DFT results

Q: What does r2SCAN meta-GGA give for K3Cu2HP4O14 (P-1)?
A: The electron effective mass m_e* along the a direction is 7.5 m₀.

Q: What does HSE06 hybrid DFT give for P4N4F8 (P2_1/c)?
A: The computed bandgap is 7.11 eV.

Q: What does r2SCAN+rVV10 give for LaSbO3 (P21/m)?
A: The average Bader charge of La is 2.20 e, the average Bader charge of Sb is 1.85 e and the average Bader charge of O is -1.35 e.

Task: estimate the r2SCAN meta-GGA result for HfTi2Nb2 (P2_1/m).
Answer: bandwidth of hyperbolic dispersion 0.00 eV and mean imaginary dielectric constant ε₂ due to interband transitions at wavelengths of 800 to 2500 nm 71

Q: What does r2SCAN meta-GGA give for Ag5Zn4Ga (P4/mmm)?
A: The E_form is -0.01 eV per atom.

Q: What does r2SCAN meta-GGA give for Y4CuAl12 (Im-3m)?
A: The Y 4d projected DOS at the Fermi level (states/eV per Y atom) is 0.48, the Cu 3d projected DOS at the Fermi level (states/eV per Cu atom) is 0.073 and the Al 3p projected DOS at the Fermi level (states/eV per Al atom) is 0.19.

Q: What does r2SCAN+rVV10 give for SrCaN (C2/m) (remark: metallic, and in good metals electrons carry most of the heat)?
A: The electronic thermal conductivity at 300 K from the Wiedemann–Franz law (r2SCAN) is 74 W m⁻¹ K⁻¹, the bulk modulus divided by modulus of rigidity is 2.45, the longitudinal sound velocity is 4.07 km s⁻¹, the speed of sound (transverse waves) is 2.09 km s⁻¹, the average sound velocity is 2.35 km s⁻¹, the T_Debye is 234 K and the κ_L,min is 0.52 W m⁻¹ K⁻¹.

Task: estimate the r2SCAN meta-GGA result for Ni8Al2Sb (C2/m).
Answer: ε″ (interband, 3 eV) 8.7 and ε″ (interband, 5 eV) 9.6